PBEsol+DMFT run on GaMn (Cmcm, #63) finished: highest long-lived on-site d-electron moment in the paramagnetic (PM) phase = 3.133 μB, largest equal-time local magnetic moment of any d shell = 3.381 μB
PET-OMat-S (machine-learned potential) run on NScZr (P-6m2, #187) finished: heat of formation = -1.3 eV atom⁻¹
PET-OMAD-S (machine-learned potential) run on Ga4AlN5 (R3m) finished: min. optical phonon freq. at Γ (imag. as negative) = 86.37 1/cm
PET-OMAD-S (machine-learned potential) run on α-strontium metasilicate, -0.8% isotropic strain within the (100) plane finished: E(ε) − E(0) = 0.905 meV per atom, mean in-plane stress (negative in compression) = -1.245 GPa
PBEsol on HSE06 bands with spin–orbit coupling run on alpha-NaFeO2-type HfN2Sr (remark: doubtful) finished: mobility of holes parallel to the basal plane at room temperature = 183.8 cm²/Vs, μ_h along c at room temperature = 79.36 cm²/Vs, ⟨μ_h⟩ in the strained plane (300 K) = 183.8 cm²/Vs, 300 K hole mobility in the direction normal to the strained plane = 79.36 cm²/Vs
WC run on zinc-blende magnesium selenide (F-43m, #216), -1.5% isotropic strain within the (110) plane finished: atomic volume = 26 Å³ per atom
HSE12 run on MgCu2SiSSe3 (Cm) finished: computed E_g^dir = 2.597 eV
optB88-vdW run on KRbCdSnCl6 (R3) (remark: doubtful: it includes the strain energy of another functional's geometry) finished: alloy formation enthalpy from the R-3 parent compounds Rb2CdSnCl6 and K2CdSnCl6 = 1.110 meV per atom
r2SCAN run on Al2CTe (P-4m2, #115) finished: atomic volume = 19 Å³ per atom
PBEsol run on SrFeCoSi2 (I-4m2), +2.25% biaxial strain in the (001) plane (remark: without LO-TO splitting) finished: maximum zone-center phonon frequency (no LO-TO splitting) = 396 1/cm
PBEsol run on InTi3 (Pm-3n, #223) finished: Hill-averaged Poisson ratio = 0.294, polycrystalline longitudinal sound velocity = 5.591 km/s, polycrystalline shear wave velocity = 3.021 km/s, Θ_D (elastic) = 387.6 K
B1WC run on Gd3RbS6Tl2 (C2/m, #12) finished: computed energy gap = 2.3 eV
PET-MAD-S 1.6+D3(BJ) (machine-learned potential) run on SrN3F (P21/m) finished: incompressibility = 36 GPa
PBEsol run on CNV4 (C2/m, #12) finished: atomic volume = 10 Å³ per atom
HSE06 run on Mg2Te7Zn5 (R3m, #160) finished: computed E_g^dir = 2.319 eV
PBEsol run on AlCu2O4Sc (R-3m, #166), 1/1 superlattice (remark: doubtful: two programs disagree under PBEsol) finished: hole conductivity effective mass (directional harmonic mean) = 1.079 mₑ
PBEsol run on GeInLa2 (Fm-3m, #225) (remark: without LO-TO splitting) finished: maximum zone-center phonon frequency (no LO-TO splitting) = 122 1/cm
rigid-ion Morse (force field) run on NiZrO3 (R-3) finished: elastic tensor component C44 = 54.29 GPa, highest phonon frequency at q = 0 for the cell used in the calculation = 789.2 1/cm, Hill-averaged Poisson ratio = 0.323, polycrystalline longitudinal sound velocity = 6.660 km/s, polycrystalline shear wave velocity = 3.404 km/s, Θ_D (elastic) = 499.4 K
r2SCAN+D3(BJ) run on TaReS3Se (P3m1) finished: density = 7.788 g/cc, average distance from each atom to its closest neighbor = 2.443 Å, unit-cell edge length a = 3.318 Å, unit cell dimension c = 12.12 Å, Re-site bond length averaged over the 6 nearest neighbours = 2.395 Å
TASK run on SrCaAuSb (F-43m) finished: computed energy gap = 1.2 eV
r2SCAN run on GaInS2Se (Cm, #8), (001) biaxial strain, ε_∥ = +2.25%, ε_⊥ = 0 finished: computed E_g^dir = 0.904 eV
MACE-MPA-0 (machine-learned potential) run on PtAg (R-3m), on the lattice of PtPd finished: min. optical phonon freq. at Γ (imag. as negative) = 87.36 1/cm
PBEsol run on As6Ga5In (P31m, #157), -3% uniaxial deformation along [11-20] (remark: doubtful: the gap is so narrow that the bands may be crossed or inverted) finished: computed E_g^dir = 0.114 eV
HSE06 run on CdPt2Sc (Fmmm, #69) finished: electronic density of states near the Fermi level (within about 0.4 eV) = 0.277 states/eV per atom, highest phonon frequency at q = 0 for the cell used in the calculation = 274.0 1/cm
RPA@r2SCAN run on O4PbSr3 (I4mm, #107) (remark: doubtful: the cell and its end members may not have kept one structure) finished: alloy formation enthalpy from the P4/nmm parent compounds PbO and SrO = -9.977 meV per atom
PBEsol run on HfMoCN (P-6) finished: heat of formation = -0.6 eV atom⁻¹
MACE-MPA-0 (machine-learned potential) run on CuZn3Te4 (P-43m), -1% biaxial strain in the (110) plane finished: min. optical phonon freq. at Γ (imag. as negative) = 47.99 1/cm
PBEsol run on Al2GaInSb4 (P-42m, #111) finished: hole conductivity effective mass (directional harmonic mean) = 0.089 mₑ, Hill shear modulus = 26.94 GPa, E_Hill = 68.59 GPa, elastic tensor component C11 = 75.85 GPa, elastic tensor component C12 = 38.14 GPa
PBEsol run on Fe3GeRh4 (P4/mmm, #123), external pressure of 8 GPa finished: electronic density of states near the Fermi level (within about 0.2 eV) = 0.898 states/eV per atom, spin polarization near the Fermi level = -57.60 %, largest atomic spin magnetic moment = 3.100 μB
HISS run on Cu2Ni3 (R-3m, #166), external pressure of 8 GPa finished: electronic density of states near the Fermi level (within about 0.2 eV) = 0.357 states/eV per atom, spin polarization near the Fermi level = -45.18 %, largest atomic spin magnetic moment = 1.128 μB
SevenNet-0 (machine-learned potential) run on Cu2MnNi (I4/mmm, #139), keeping the MnPtCu2 lattice (remark: without LO-TO splitting) finished: maximum zone-center phonon frequency (no LO-TO splitting) = 175 1/cm
HSE06 run on Al3CoSc3Sn2 (P-62m, #189) finished: computed energy gap = 0.0 eV